DFT results

Crystal & Symmetry & Theory & Remark & V/N [Å³/atom] \\
\hline
Ru2CoRh3 & P3m1 & PET-OMat-S (machine-learned potential) & - & 13.5 \\
CrMo3 & Fm-3m & GGA-PBE & - & 14.8 \\
NbW2CN2 & C2, No. 5 & PET-OMAD-S (machine-learned potential) & - & 10.3 \\
Ag2Ti3TeP6O24 & R3, No. 146 & r²SCAN & - & 13.1 \\
TaAg & P4/nmm, No. 129 & GGA-PBEsol & - & 17.3 \\
WSSe & Imm2, No. 44 & PBE+D3(BJ) & - & 18.7 \\
ZrMoTe4 & P21/m & rVV10 & - & 28.8 \\
Tl4Ga4Se2TeS5 & Pm, No. 6 & GGA-PBEsol & - & 24.5 \\
PbSnO2 & P4/nmm & rev-vdW-DF2 & - & 19.3 \\
beta-Ge3N4 & - & PET-OMat-S (machine-learned potential) & - & 12.7 \\
Ga4TeSeS2 & Pm & LDA & doubtful: it relaxed to a cell whose proportions differ from the given one's by over 8% & 24.6 \\
B2 AlCo & Pm-3m & optB88-vdW & - & 11.5 \\
InGaSSe & P3m1, No. 156 & PET-OMat-S+D3(BJ) (machine-learned potential) & - & 25.2 \\
Na4Zn3HgAs4 & I-42m, No. 121 & r²SCAN & - & 21.1 \\
HfSSe & P3m1, No. 156 & CHGNet 0.3.0+D3(BJ) (machine-learned potential) & - & 22.6 \\
NaCu4Sb2 & R-3m, No. 166 & GGA-PBE & - & 19.5 \\